| formula | space group | case | functional | remark | result |
|---|---|---|---|---|---|
| A15 IrMo3 | - | tantalum at the molybdenum position, 4.17% Ta | r2SCAN | doubtful: the cells may differ in a second way, such as a distortion that only some of them made, so their differences needn't come from the stated change | density of states within about 0.4 eV of the Fermi level 1.005 states/eV per atom |
| GeILa | P-3m1 | neutral germanium vacancy defect, 24-atom cell | LDA | doubtful | density of states within about 0.4 eV of the Fermi level 0.322 states/eV per atom |
| α-iron | - | substitutional palladium atom, 6.25% Pd | OFR2 | - | density of states within about 0.4 eV of the Fermi level 0.908 states/eV per atom; spin polarisation near the Fermi level -14.34 %; net spin moment of the cell 38.43 μB; largest spin moment on one atom 2.624 μB |
| AuCuSn | I4/mmm | - | TM | - | density of states within about 0.4 eV of the Fermi level 0.305 states/eV per atom |
| NiPd7B4 | Cm | - | BEEF-vdW | - | density of states within about 0.4 eV of the Fermi level 0.298 states/eV per atom |
| BiScZr | I4/mmm | - | r2SCAN+rVV10 | - | density of states within about 0.4 eV of the Fermi level 0.901 states/eV per atom |
| Au4Ag7 | P-6m2 | neutral Au-on-Ag antisite (11-fold site), 33-atom cell | r2SCAN+SOC | - | density of states within about 0.4 eV of the Fermi level 0.269 states/eV per atom |
| C15 Co2Nb | Fd-3m | antimony at the niobium position, 1 in 8 | PBEsol | - | density of states within about 0.4 eV of the Fermi level 1.457 states/eV per atom |
| AsCu3Te4 | I-42m | neutral carbon interstitial defect, 32-atom cell | r2SCAN | - | density of states within about 0.4 eV of the Fermi level 0.394 states/eV per atom |
| Au2Cu3InSn6 | R-3 | neutral Cu vacancy (next to 1 Au, 1 In and 6 Sn), 24-atom cell | r2SCAN | - | density of states within about 0.4 eV of the Fermi level 0.377 states/eV per atom |
| BiGd6O12 | R-3 | neutral oxygen vacancy defect (next to 1 Bi), 38-atom cell | r2SCAN | - | density of states within about 0.4 eV of the Fermi level 0.004 states/eV per atom; net spin moment of the cell 84 μB; largest spin moment on one atom 6.919 μB |
| Al3Mo4 | I4/mmm | lead at the aluminum position (next to 8 Al and 6 Mo), 1 in 15 | HSE06 | - | density of states within about 0.4 eV of the Fermi level 0.349 states/eV per atom |
| WRuCu2 | P4/mmm | - | MS-B86bl | - | density of states within about 0.4 eV of the Fermi level 0.683 states/eV per atom |
| Y8SbAs3Te4 | R-3m | - | r2SCAN+SOC | - | density of states within about 0.4 eV of the Fermi level 0.364 states/eV per atom |
| Li3Na5 | Im-3m | bismuth at the sodium position (next to 8 Na), 1 in 20 | PBEsol | - | density of states within about 0.4 eV of the Fermi level 0.454 states/eV per atom |
| NiAu2Zn3 | P4/mmm | - | HSE06 | - | density of states within about 0.4 eV of the Fermi level 0.270 states/eV per atom |
| Se8TaTiZr2 | P2/m | - | rVV10 | - | density of states within about 0.4 eV of the Fermi level 0.411 states/eV per atom; shear modulus (Hill average) 24.31 GPa; Young's modulus (Hill average) 59.98 GPa; highest zone-centre vibration of the computed cell 265.3 cm⁻¹; Poisson's ratio (Hill average) 0.234 |
| Mo2Se8TaW | Cm | - | r2SCAN+D3(BJ) | - | density of states within about 0.4 eV of the Fermi level 0.296 states/eV per atom |
| Al4AsGa2N5 | Cm | sulfur at the nitrogen position (site 2 of 5), 1 in 10 | LDA | - | density of states within about 0.4 eV of the Fermi level 0.119 states/eV per atom |
| Ba4GeP | Fddd | neutral germanium vacancy defect, 24-atom cell | HSE03 | - | density of states within about 0.4 eV of the Fermi level 0.636 states/eV per atom |
| La2PPt8 | Cm | neutral lanthanum vacancy defect, 33-atom cell | HSE06 | - | density of states within about 0.4 eV of the Fermi level 0.357 states/eV per atom |
| CrPt6In | P4/mmm | Cu substituting for Cr, 1 in 4 | HSE06 | - | density of states within about 0.4 eV of the Fermi level 0.585 states/eV per atom; spin polarisation near the Fermi level 7.91 %; largest spin moment on one atom 3.382 μB |
| RuN2 | Pnnm | B substituting for N, 1 in 16 | r2SCAN | - | density of states within about 0.4 eV of the Fermi level 0.415 states/eV per atom |
| Hf2Ta2NbC5 | I4/mmm | - | HSE06 | - | density of states within about 0.4 eV of the Fermi level 0.243 states/eV per atom |
| O6RuSr3 | R-3 | neutral strontium vacancy defect, 40-atom cell | AM05 | - | density of states within about 0.4 eV of the Fermi level 0.479 states/eV per atom; spin polarisation near the Fermi level 55.71 %; net spin moment of the cell 5.999 μB; largest spin moment on one atom 1.005 μB |
| Co2Sc3Zn3 | P31m | indium at the zinc position, 1 in 9 | HISS | doubtful: it relaxed to a cell whose proportions differ from the given one's by over 8% | density of states within about 0.4 eV of the Fermi level 0.421 states/eV per atom |
| TiMo2NbSe8 | Pmm2 | neutral Ti-on-Mo antisite (site 2 of 2), 24-atom cell | rVV10 | - | density of states within about 0.4 eV of the Fermi level 0.654 states/eV per atom |
| IrTi (010) surface | Cmcm | 4.1 Å film | r2SCAN | doubtful: the cells may differ in a second way, such as a distortion that only some of them made, so their differences needn't come from the stated change | density of states within about 0.4 eV of the Fermi level 0.878 states/eV per atom |
| CoCu5Ni2 | Pm | neutral oxygen interstitial defect, 32-atom cell | PBEsol | - | density of states within about 0.4 eV of the Fermi level 0.828 states/eV per atom; spin polarisation near the Fermi level -45.77 %; net spin moment of the cell 9.249 μB; largest spin moment on one atom 1.617 μB |
| RhCoCu2Al6 | P3m1 | neutral Rh-on-Al antisite (next to 6 Al, 3 Co, 1 Cu and 1 Rh), 30-atom cell | OFR2 | - | density of states within about 0.4 eV of the Fermi level 0.449 states/eV per atom |
| Al3VZr2 | R-3m | neutral aluminum-on-zirconium antisite defect, 24-atom cell | r2SCAN+D3(BJ)-ATM+SOC | - | density of states within about 0.4 eV of the Fermi level 0.728 states/eV per atom |
| CuNiRu2 | P4/mmm | neutral copper vacancy defect, 36-atom cell | PBEsol | - | density of states within about 0.4 eV of the Fermi level 1.265 states/eV per atom |